hexagonal Sb3 Te4 in P63/m
functional: r2SCAN meta-GGA
density: 5.990 g/cm³
mean distance to the closest neighbouring atom: 3.014 angstrom
unit-cell edge length a: 11.44 angstrom
lattice parameter c: 4.283 angstrom
Sb-site bond length averaged over the 8 nearest neighbours: 3.411 angstrom

rock-salt calcium sulfide in Fm-3m
functional: DFT-LDA
density: 2.767 g/cm³
mean distance to the closest neighbouring atom: 2.787 angstrom
unit-cell edge length a: 5.574 angstrom
S-site bond length averaged over the 6 nearest neighbours: 2.787 angstrom
expt.: density 2.59 g/cm³ (oldhamite, calculated from X-ray cell), a = 5.68 Å (NaCl type, 298 K)